## TmCuGa₃(112) [I4mm, #107]
RPBE results
remark: on the Ga side of (112), next to Ga and Tm
DFT-RPBE N₂ dissociation barrier starting from the gas-phase molecule: 2.14 eV

## hexagonal Rb₃Bi(101̄0) [P6₃/mmc, #194]
RPBE results
remark: on (10−10), next to Bi and Rb
DFT-RPBE N₂ dissociation barrier starting from the gas-phase molecule: 5.26 eV
RPBE energy of N₂ fragments coadsorbed on neighboring sites: 3.87 eV
RPBE energy of the N₂ dissociation transition state relative to the gas-phase molecule and clean surface: 5.261 eV

## Ti₆GaSi(202̄1) [P6̄m2, #187]
RPBE results
remark: on the Ti3Ga side of (20−21)
DFT-RPBE N₂ dissociation barrier starting from the gas-phase molecule: 0.00 eV

## Fe₆BP(101̄) [C2, #5]
RPBE results
remark: on (10−1), next to Fe
DFT-RPBE N₂ dissociation barrier starting from the gas-phase molecule: 1.15 eV
activation barrier Ea for N₂(ads) dissociation calculated with the RPBE functional: 1.51 eV
RPBE energy of the N₂ dissociation transition state relative to the gas-phase molecule and clean surface: 1.153 eV
RPBE energy of N₂ fragments coadsorbed on neighboring sites: -0.80 eV

## Zr₄GaN₂(0001) [P6₃/mmc, #194]
RPBE results
remark: on (0001), nearest to Zr
DFT-RPBE N₂ dissociation barrier starting from the gas-phase molecule: 0.01 eV

## alpha-ZrSi(210) [Pnma, #62]
RPBE results
remark: on (210), nearest to Si
DFT-RPBE N₂ dissociation barrier starting from the gas-phase molecule: 0.88 eV
activation barrier Ea for N₂(ads) dissociation calculated with the RPBE functional: 1.22 eV
RPBE energy of the N₂ dissociation transition state relative to the gas-phase molecule and clean surface: 0.88 eV

## SrNi₂Si(100) [Pmmn, #59]
RPBE results
remark: on (100), next to Ni, Si and Sr
DFT-RPBE N₂ dissociation barrier starting from the gas-phase molecule: 1.49 eV
RPBE energy of N₂ fragments coadsorbed on neighboring sites: -0.05 eV

## CoNi₈(301) [I4/mmm, #139]
RPBE results
remark: on (301), next to Co and Ni
DFT-RPBE N₂ dissociation barrier starting from the gas-phase molecule: 2.07 eV
activation barrier Ea for N₂(ads) dissociation calculated with the RPBE functional: 2.23 eV
RPBE energy of the N₂ dissociation transition state relative to the gas-phase molecule and clean surface: 2.065 eV
RPBE energy of N₂ fragments coadsorbed on neighboring sites: 0.31 eV

## B2 RuGa(110)
RPBE results
remark: on (110), next to Ru
DFT-RPBE N₂ dissociation barrier starting from the gas-phase molecule: 2.64 eV
activation barrier Ea for N₂(ads) dissociation calculated with the RPBE functional: 3.19 eV
RPBE energy of the N₂ dissociation transition state relative to the gas-phase molecule and clean surface: 2.638 eV
RPBE energy of N₂ fragments coadsorbed on neighboring sites: 1.92 eV

## LuOs₃B₂(101̄0) [P6/mmm, #191]
RPBE results
remark: on the LuOs side of (10−10), nearest to Os
DFT-RPBE N₂ dissociation barrier starting from the gas-phase molecule: 0.05 eV

## Hf₄NbN₄(001) [I4/m, #87]
RPBE results
remark: on (001), nearest to Hf
DFT-RPBE N₂ dissociation barrier starting from the gas-phase molecule: 0.20 eV

## YGe₃(010) [Cmcm, #63]
RPBE results
remark: on the Y side of (010), next to Ge and Y
DFT-RPBE N₂ dissociation barrier starting from the gas-phase molecule: 1.52 eV
activation barrier Ea for N₂(ads) dissociation calculated with the RPBE functional: 1.94 eV
RPBE energy of the N₂ dissociation transition state relative to the gas-phase molecule and clean surface: 1.519 eV
RPBE energy of N₂ fragments coadsorbed on neighboring sites: 0.56 eV